First-principles data

* CaSO4(010)/Ag2BaSnS4(001) junction: r²SCAN+rVV10 with HSE06 band edges ΔE_v (CaSO4 relative to Ag2BaSnS4) -3.58 eV, ΔE_c (CaSO4 relative to Ag2BaSnS4) 3.32 eV
* GeS(100)/BiOF(001) junction: r²SCAN+rVV10 with HSE06 band edges ΔE_v (GeS relative to BiOF) 2.37 eV, ΔE_c (GeS relative to BiOF) -0.146 eV
* SnSe(010) (Cmcm)/hexagonal MoTe2(0001) interface: r²SCAN+rVV10 work of separation per unit area 0.428 J m⁻², shortest film–substrate distance 3.65 Å, interface dipole Δ -0.0270 eV
* Fm-3m LaN(100) on P-3m1 La2O3(01-11): r²SCAN+rVV10 with HSE06 band edges ΔE_v (LaN relative to La2O3) 2.88 eV, ΔE_c (LaN relative to La2O3) -1.75 eV